monoclinic zirconium dioxide, (Cl_O–Vac_O) defect complex, charge +2, spin 1/2, on the O site with 3 Zr at a mean 2.09 Å and the O site with 3 Zr at a mean 2.09 Å, about C1 symmetry, nucleus: Zr with 6 O at 2.03 to 2.29 Å and 1 Cl at 2.55 Å, 6.07 Å from the atom with the most spin
functional: r²SCAN on HSE06 geometries
remark: hardly checked against measurements for such a metal; much of the isotropic part may be the PAW potential's error; the isotropic part is numerically unsure by about 3 MHz; the orbital term is left out, and may be large; the isotropic part lacks core polarization; in a test radical the isotropic part was over 25% off the all-electron value
isotropic ⁹¹Zr hyperfine coupling a: -11.1 MHz

ordered Hf0.5Zr0.5O2 (#7), (Ti_Hf–H_i) defect complex, polar orthorhombic phase, Hf and Zr in alternate (001) planes, charge 0, spin 1/2, about C1 symmetry, nucleus: Zr with 7 O at 2.04 to 2.26 Å, 3.33 Å from the atom with the most spin
functional: DD-PBE0 on HSE06 geometries
remark: hardly checked against measurements for such a metal; the isotropic part is numerically unsure by about 3 MHz; the isotropic part lacks core polarization
isotropic ⁹¹Zr hyperfine coupling a: -4.63 MHz

zirconium silicate (#141), (F_O–Vac_O) defect complex, charge 0, spin 1/2, about Cs symmetry, nucleus: Zr with 6 O at 2.11 to 2.27 Å and 1 F at 2.28 Å, 3.07 Å from the atom with the most spin
functional: r²SCAN on HSE06 geometries
remark: hardly checked against measurements for such a metal; this charge is never the stable one; much of the isotropic part may be the PAW potential's error; the isotropic part is numerically unsure by about 3 MHz; the orbital term is left out, and may be large; the isotropic part lacks core polarization; in a test radical the isotropic part was over 25% off the all-electron value
isotropic ⁹¹Zr hyperfine coupling a: -44.9 MHz

monoclinic hafnia, (Ca_Hf–Zr_Hf) defect complex, charge -1, spin 1/2, about C1 symmetry, nucleus: Zr with 7 O at 1.95 to 2.30 Å, part of the defect, 3.83 Å from the atom with the most spin
functional: r²SCAN on HSE06 geometries
remark: this charge is never the stable one; the isotropic part is numerically unsure by about 3 MHz; the isotropic part lacks core polarization; in a test radical the isotropic part was over 25% off the all-electron value
isotropic ⁹¹Zr hyperfine coupling a: 0.21 MHz